Simulation summary

r²SCAN predicts that Ni2CuIn [I4/mmm, No. 139] has an average Bader volume per Ni atom of 12.4 Å³, an average Bader volume per Cu atom of 12.0 Å³ and an average Bader volume per In atom of 14.7 Å³.

r²SCAN+rVV10 predicts that Cs2Ag2HgCl6 [R-3m, No. 166] has a hull distance of 66 meV/atom, a cohesive energy per atom of 2.79 eV/atom, a calculated density of 4.40 g/cm³ and an E_form (SOC) of -1.287 eV/atom.

r²SCAN predicts that Rb2In2(Te4O10)(TeO3)2 [P-1, No. 2] has an elastic constant C45 of 4.7 GPa, an elastic constant C46 of 0.2 GPa and an elastic constant C56 of 0.5 GPa.

r²SCAN+rVV10 predicts that CsPdPaSe3 [P21/m, No. 11] has an average Bader volume per Cs atom of 37.2 Å³, an average Bader volume per Pd atom of 19.9 Å³, an average Bader volume per Pa atom of 19.9 Å³ and an average Bader volume per Se atom of 32.7 Å³.

r²SCAN+rVV10 predicts that MgIn4SnSe8 [R3m, No. 160] has a volume of 26.9 Å3/atom.

r²SCAN+U+rVV10 gives AgV2Br6 [P-31m, No. 162] a main component Vzz of the EFG tensor at Ag of -1.17 ×10²¹ V/m², an EFG asymmetry (Ag) of 0.04, a main component Vzz of the EFG tensor at V of 3.15 ×10²¹ V/m², an EFG asymmetry (V) of 0.65, a V quadrupolar coupling magnitude of 3.95 MHz and a frequency of the uppermost V NQR line of 0.810 MHz.

r²SCAN+rVV10 shifted to the HSE06 gap gives Ga3ZrCl7 [Cm, No. 8] a static refractive index n(0) of 2.10, an electronic dielectric constant of 4.41, a refractive index n (λ = 589 nm) of 2.22, a Δn(λ → ∞) of 0.089, a birefringence Δn at 589 nm of 0.129 and a νd of 11.

r²SCAN predicts that Sc2RhAl [Fm-3m, No. 225] has an average net Bader charge per Sc atom of 1.49 e, an average net Bader charge per Rh atom of -2.14 e and an average net Bader charge per Al atom of -0.85 e.